Calculated properties

| Formula | Symmetry | System | Theory | Remark | E$_{vac}$ − E$_{VBM}$ (HSE06) [eV] | HSE06 electron affinity [eV] |
|---|---|---|---|---|---|---|
| Sc$_{2}$Ti$_{2}$O$_{7}$ (111) surface | #12 | - | HSE06, as a correction to r2SCAN | about 0.9 eV more on a face of like energy | 7.80 | 2.37 |
| bismuth orthoborate (BiBO$_{3}$) | #14 | (100)-oriented surface | HSE06, as a correction to r2SCAN+rVV10 | - | 6.08 | 1.61 |